First-principles data

* polar orthorhombic HfO$_2$ in Pca2$_1$, #29, La–Ta defect pair ($\mathrm{La_{Hf}}$–$\mathrm{Ta_{Hf}}$), charge -1, spin 1/2, about C1 symmetry, nucleus: Hf with 7 O at 2.03 to 2.27 Å, 3.43 Å from the atom with the most spin: HSE06 (remark: the electron may be partly the host's own) N↑ − N↓ in the atom's Voronoi cell 0.001 electrons, d-projected spin magnetization within the atom's PAW sphere 0.001 electrons
* 3C-SiC in F-43m, P on Si's site next to a vacancy of C, 3C polytype, charge +2, spin 1/2, about C3v symmetry, nucleus: Si with 4 C at 1.88 to 1.89 Å, 4.43 Å from the atom with the most spin, mean of 3 alike: HSE06 N↑ − N↓ in the atom's Voronoi cell 0.002 electrons, N$_s$↑ − N$_s$↓ in the atom's PAW sphere 0.001 electrons, atomic p spin population ρ$_p$ (PAW sphere) 0.001 electrons
* monoclinic O$_2$Zr, Al–Si defect pair ($\mathrm{Al_{Zr}}$–$\mathrm{Si_{Zr}}$), charge 0, spin 1/2, about C1 symmetry, nucleus: Si with 4 O at 1.64 to 1.66 Å, part of the defect, 2.89 Å from the atom with the most spin: r²SCAN on HSE06 geometries (remark: a lower, rearranged state exists) N↑ − N↓ in the atom's Voronoi cell -0.005 electrons
* β-N$_4$Si$_3$, Nb atom occupying a Si lattice site, charge 0, spin 1/2, about Cs symmetry, nucleus: Si with 4 N at 1.71 to 1.76 Å, 3.0 Å from the atom with the most spin, mean of 2 alike: DD-PBE0 on HSE06 geometries N↑ − N↓ in the atom's Voronoi cell 0.018 electrons
* diamond cubic Si, Pt–Se defect pair ($\mathrm{Pt_{Si}}$–$\mathrm{Se_{Si}}$), charge +1, spin 1/2, about C1 symmetry, nucleus: Si with 3 Si at 2.33 to 2.37 Å and 1 Pt at 2.34 Å, 2.34 Å from the atom with the most spin: HSE06 (remark: sensitive to the k-mesh) N↑ − N↓ in the atom's Voronoi cell 0.194 electrons, N$_s$↑ − N$_s$↓ in the atom's PAW sphere 0.012 electrons, atomic p spin population ρ$_p$ (PAW sphere) 0.068 electrons, d-projected spin magnetization within the atom's PAW sphere 0.001 electrons
* wurtzite GaN in P6$_3$mc, #186, Be–Mg defect pair ($\mathrm{Be_{Ga}}$–$\mathrm{Mg_{Ga}}$), charge -1, spin 1/2, about C1 symmetry, nucleus: N with 1 Be at 1.83 Å and 3 Ga at 1.94 to 1.96 Å, 2.79 Å from the atom with the most spin: r²SCAN on HSE06 geometries N↑ − N↓ in the atom's Voronoi cell 0.117 electrons
* zinc-blende GaAs in F-43m, Os on Ga's site, charge 0, spin 1/2, about C3v symmetry, nucleus: Ga with 4 As at 2.45 Å, 8.09 Å from the atom with the most spin, mean of 3 alike: PBEsol on HSE06 geometries (remark: sensitive to the k-mesh) N↑ − N↓ in the atom's Voronoi cell 0.007 electrons